DFT results

crystal	system	theory	remark	result
amorphous SiO2 with 4.1 OH/nm²	reaction [C2H3O2]* + Ru(C6H6)(chd) → [C2H3O2]Ru(C6H6)* + chd (Ru(C6H6)(chd) = (benzene)(1,3-cyclohexadiene)ruthenium) at a full inhibitor layer of acetic acid (bound by AcOH + OH* → C2H3O2* + H2O; 3.4 per nm²), less one molecule per cell,, surface cell area 1.45 nm²	rev-vdW-DF2//r2SCAN+rVV10	not checked against measurements; from a constrained structure, not a true saddle; one patch of a glass that a learned potential made; the constraint may raise the top; the slab has a lower form; the true top may be higher	transition-state energy (relative to the separated reactants) 2.39 eV; activation barrier (from the adsorbed state) 3.07 eV
bare (111) face of copper	reaction [C4H9S]* + HfCp(NMe2)3 → NMe2* + [C4H9S]Hf(C5H5)(NMe2)2 (HfCp(NMe2)3 = (cyclopentadienyl)tris(dimethylamido)hafnium) at a full inhibitor layer of butanethiol (bound by BuSH → C4H9S* + ½ H2; 6.1 per nm²), surface cell area 1.48 nm²	rev-vdW-DF2//r2SCAN+rVV10	not checked against measurements; a structure isn't fully relaxed; a surface atom is drawn up, over an unknown barrier; an inhibitor lifts off the surface, over an unknown barrier; from a constrained structure, not a true saddle	transition-state energy (relative to the separated reactants) 2.76 eV; activation barrier (from the adsorbed state) 3.22 eV
amorphous Al2O3 with 7.2 OH/nm²	reaction O-H* + Ru(tmm)(CO)3 → O-Ru(CO)3(tmm·H)* (Ru(tmm)(CO)3 = tricarbonyl(trimethylenemethane)ruthenium) at a full inhibitor layer of aniline (bound by aniline + OH* → C6H6N* + H2O; 4.5 per nm²), surface cell area 1.11 nm²	rev-vdW-DF2//r2SCAN+rVV10	not checked against measurements; from a constrained structure, not a true saddle; one patch of a glass that a learned potential made; the slab has a lower form	transition-state energy (relative to the separated reactants) 8.28 eV; activation barrier (from the adsorbed state) 8.69 eV; shift of the transition-state energy by the inhibitor (inhibited less uninhibited surface, each at its best site) 7.58 eV
fluorine-doped silicate glass (SiOF) with 7 at% F (Si36F8O68 supercell)	reaction Si-O + HF → Si-F + H-O of one molecule with one Si-O bond, for one 1.63 Å Si–O bond chosen for its low-energy transition state, attacked Si coordinated by 4 O, leaving O by 2 Si, Si–O–Si angle 132°	rev-vdW-DF2 on r2SCAN+rVV10 geometries	barely checked against measurements; the glass is a bond-switching model; probably about 0.2 eV too low, to judge by coupled cluster on molecules; the highest of 2 saddles	transition-state energy (relative to the free gas and the empty glass) 0.60 eV; activation barrier (from the molecule's lowest state beside the bond) 1.03 eV
native oxide of tungsten, modeled as amorphous WO3 with 4.1 OH per nm²	reaction [C2H5O]* + MoO2Cl2 → Cl* + [C2H5O]MoO2Cl at a full inhibitor layer of ethanol (bound by EtOH + OH* → C2H5O* + H2O; 3.4 per nm²), surface cell area 1.46 nm²	optB88-vdW//r2SCAN+rVV10	not checked against measurements; from a constrained structure, not a true saddle; one patch of a glass that a learned potential made; the products lie above the transition state	transition-state energy (relative to the separated reactants) 1.09 eV
amorphous HfO2 with 6.7 OH per nm²	reaction O-[C4H12NSi]* + Hf(OtBu)4 → O-Hf(OtBu)3* + [C4H12NSi]OtBu (Hf(OtBu)4 = tetrakis(tert-butoxo)hafnium) at a full inhibitor layer of bis(dimethylamino)dimethylsilane (bound by SiMe2(NMe2)2 + H* → SiC4H12N* + C2H7N; 1.7 per nm²), 1.19 nm² cell	ωB97M-V//r2SCAN+rVV10	not checked against measurements; from a constrained structure, not a true saddle; one patch of a glass that a learned potential made	transition-state energy (relative to the separated reactants) 0.87 eV
bare (110) face of tungsten	reaction [C4H10O3P]* + MoOCl4 → Cl* + [C4H10O3P]MoOCl3* at a full inhibitor layer of butylphosphonic acid (bound by BuPO3H2 → PC4H10O3* + ½ H2; 5.4 per nm²), less one molecule per cell,, surface cell area 1.48 nm²	rev-vdW-DF2//r2SCAN+rVV10	not checked against measurements; from a constrained structure, not a true saddle; the reference layer relaxed to a lower form	transition-state energy (relative to the separated reactants) -1.10 eV
Cu2O(100) surface bearing 5.6 bridging OH groups per nm², representing the native oxide of copper	reaction [C2H5O]* + Hf(NMe2)4 → NMe2* + [C2H5O]Hf(NMe2)3 (Hf(NMe2)4 = tetrakis(dimethylamido)hafnium) at a full inhibitor layer of ethanol (bound by EtOH + OH* → C2H5O* + H2O; 5.6 per nm²), less one molecule per cell,, surface cell area 1.43 nm²	r2SCAN+rVV10	not checked against measurements; from a constrained structure, not a true saddle	transition-state energy (relative to the separated reactants) 1.54 eV; activation barrier (from the adsorbed state) 2.22 eV